First-principles data

rev-vdW-DF2 gives CH2CH2OH* on Ir(111) at an acac precoverage of 3.1 nm⁻² (1.61 nm² cell, acac: acetylacetonate) (remark: the layer rearranges into a lower form than its reference; the layer has a lower arrangement that the search missed; the search may have missed a lower arrangement of the layer) a shortest bond from adsorbate C to surface Ir of 2.11 Å, a shortest bond from adsorbate O to surface Ir of 2.19 Å, a longest C-H bond length within the adsorbate of 1.11 Å, a C-C bond length within the adsorbate of 1.50 Å, a C-O bond length within the adsorbate of 1.45 Å and a O-H bond length within the adsorbate of 1.00 Å.
DD-r2SCAN predicts that the point defect C_O in HfZrO4 in Pc, No. 7 (2Hf+2Zr-coordinated O site (mean 2.19 Å), net spin polarization 0 μB in the +4 charge state and 1 μB in the +3 charge state, +4 state taken in its metastable configuration) (remark: it has rearranged away from the named sites) has a transition level above valence band (+4/+3) of 2.74 eV and a transition level below conduction band (+4/+3) of 3.59 eV.
LAK on r2SCAN geometries gives an O atom (bonded to 3 Ga; 3.70 Å from the defect) at interstitial H (charge -1; as H on metal; nearest metals Ga at 1.7 Å, Zn at 1.9 Å, Ga at 2.5 Å, Ga at 2.6 Å and Ga at 3.2 Å) in a-InGaZnO (In:Ga:Zn = 1:4:1) (remark: such values missed their lab check; a learned potential made the glass; usually not the lowest form at this charge) a quadrupole coupling C_Q of ¹⁷O of 4.73 MHz.
HSE06 on r2SCAN geometries predicts that an O atom (bonded to 2 In and 1 Ga; 3.36 Å from the defect) at an O vacancy holding one H (charge +1; as H on metal; the missing O was bonded to 3 In; nearest metals In at 2.0 Å, In at 2.5 Å, In at 3.2 Å, In at 3.3 Å and Ga at 3.5 Å) in a-InGaZnO (In:Ga:Zn = 3:2:1) (remark: such values missed their lab check; a learned potential made the glass) has a quadrupole coupling C_Q of ¹⁷O of 6.10 MHz.
DFT (PBEsol) predicts that the band of the bend of CH bonded to two C and Hf (mixed with the C-C stretch of CH bonded to two C and Hf; the highest in wavenumber of 6 such; 4 modes per cell) at the reacting site before the step O-Hf(C5H5)2Cl* + H2O → O-Hf(C5H5)2(OH)* + HCl (earlier: HfCp2Cl2 binds at O-H and loses Cl as HCl) on hydroxylated (101) face of α-cristobalite SiO2 with 4.9 OH nm⁻² present as single silanols (1.6 nm² surface cell) (remark: such values missed their lab check in r2SCAN+rVV10) has a harmonic wavenumber (intensity-weighted mean) of 1429 cm-1.
r2SCAN+rVV10 with HSE06 band edges gives the point defect Au_i in alpha-Sb2Te3 (chemical potentials referenced to the elemental phases) (remark: an unsure finite-size correction; a lower state may be missing; not checked against measurements) a formation energy with Fermi level in mid gap of 1.04 eV and a most stable charge with Fermi level in mid gap of 1 e.
r2SCAN meta-GGA predicts that an O atom (bonded to 1 In and 2 Ga; 3.99 Å from the defect) at interstitial H (charge +1; as a hydroxyl; nearest metals Ga at 2.4 Å, Ga at 2.4 Å, In at 2.8 Å, In at 2.9 Å and Ga at 3.0 Å) in amorphous In-Ga mixed oxide with a molar In-to-Ga ratio of 1:1 (remark: not checked against measurements; a learned potential made the glass; includes a lasting rearrangement of the glass; without the cell's charged background, about 0.2 eV higher per unit of positive charge; with the core hole its sign may differ) has an initial-state O 1s binding-energy shift (relative to its element's mean in the defect-free film) of 0.11 eV and an initial-state O 1s binding-energy shift (relative to the same atom without the defect) of 0.01 eV.
HSE06 ΔSCF on r2SCAN+rVV10 geometries gives an F atom (bonded to Mo; one of 3 alike) of intact adsorbed MoF6 on fluorinated wurtzite-phase ZnO(10-10) carrying 11.9 F/nm² (at a coverage of 0.75/nm²) (remark: not checked against measurements; the surface is metastable, as it has a lower form; partly dissociated, with a bond stretched by over 18%; at best metastable, as a reacted form is lower; a bond of the surface opens; less sure, as electrons probably drifted into a level that the hole pulls down) a core-level F 1s binding-energy shift (relative to F bonded to Mo in gaseous MoF6) of -1.37 eV.
RPBE gives diffusion of the pair of substitutional Al and a vacancy on Si sites along the (131) twin boundary in C54 TiSi2 (axes ordered a < b < c) (remark: not checked against measurements) a migration barrier (along [10-1]) of 1.22 eV, a migration barrier (in the plane, perpendicular to [10-1]) of 1.71 eV, a migration barrier in the easiest direction minus the bulk's of 0.50 eV and a migration barrier in the easiest direction minus the bulk's, plus the segregation energy of -0.85 eV.
HSE06 ΔSCF gives an added Al atom (bonded to 4 O at 1.75 to 1.82 Å; 3.3 Å into the amorphous In2O3 from the interface) at Al on In's site with added H (charge +3; 4.1 Å into the amorphous In2O3 from the interface) in a stack of amorphous HfO2 on amorphous In2O3 (remark: atoms' shifts narrowly missed their lab check; one small model of the interface; includes a wider rearrangement of the stack) a core-level Al 2p binding energy (from the valence band maximum of amorphous In2O3, calibrated to one measured line) of 71.29 eV.
r2SCAN+rVV10 predicts that a Ge atom (in GeH3; bonded to 3 H, and to O of the surface) of reacted GeH4 (split into GeH3 (on O) and H (on Hf)) on clean (001)-oriented monoclinic HfO2 surface (at a coverage of 0.95/nm²) (remark: the surface is metastable, as it has a lower form; other products may be lower) has a shortest bond length Ge-H of 1.52 Å, a longest bond length Ge-H of 1.55 Å, a bond length Ge-O (to the surface) of 1.76 Å and a height above the adsorbate-free surface's top heavy atom of 1.7 Å.
PBE0-D3(BJ)/SMD//B3LYP-D4 gives the wet chemical oxidation of the Si-Si bond in silicon (cluster model SiH2(OH)-SiH3) by aqueous ClO⁻ (one-step oxidation, [etchant] = 1 M, 3 extra explicit H2O) (remark: this method missed its lab check; the change with temperature is unreliable; only the oxidant's O transfer was searched, and its Cl transfer may be much faster) a log10 of the Eyring rate per bond in s⁻¹ (80 °C, 1 mol/L of etchant) of 5.2.
r2SCAN meta-GGA gives a Be_Ga-F_O pair in monoclinic Ga2O3 (charge 0, at a 4-fold site of Ga and a 3-fold site of O, Cs symmetry, local vibrational mode: the 2nd highest of 2) (remark: may lie within the host's longitudinal optical band) a share of the mode's kinetic energy (on the defect's Be) of 0.56, a share of the mode's kinetic energy (on an O 1.61 Å from the defect's Be) of 0.08, a share of the mode's kinetic energy (on an O 1.57 Å from the defect's Be, the higher in share of 2 such) of 0.08 and a share of the mode's kinetic energy (on an O 1.57 Å from the defect's Be, the lower in share of 2 such) of 0.07.
r2SCAN meta-GGA predicts that a Ga atom (bonded to 4 O; 3.28 Å from the defect) at an O vacancy holding two H (charge +2; as one H on metal and a hydroxyl; the missing O was bonded to 2 Ga and 1 Zn; nearest metals Ga at 1.5 Å, Zn at 2.4 Å, Ga at 2.5 Å, Zn at 3.1 Å and Zn at 3.3 Å) in amorphous Ga-Zn mixed oxide with a molar Ga-to-Zn ratio of 1:1 (remark: not checked against measurements; a learned potential made the glass; without the cell's charged background, about 0.2 eV higher per unit of positive charge; with the core hole its sign may differ) has an initial-state Ga 1s binding-energy shift (relative to its element's mean in the defect-free film) of -0.06 eV and an initial-state Ga 1s binding-energy shift (relative to the same atom without the defect) of 0.26 eV.
DD-RSH-CAM gives Sr on Mg's site in MgZn3Se4 in P-43m (an ordered alloy) (remark: a further charge may be stable) a highest stable charge of 2 e and a lowest stable charge of 0.00 e.
r2SCAN+rVV10 predicts that the reaction H(surface) + 1/2 I2(g) → I(surface) + 1/2 H2(g) on H-terminated 4H-SiC(0001) (one H per top Si) with 1.0 H per nm² replaced by I (0.98 nm² supercell) (remark: this method missed its lab check on metals; on the hexagonally stacked one of this polytype's two terraces) has a mean reaction energy (from zero up to this coverage) of -0.89 eV.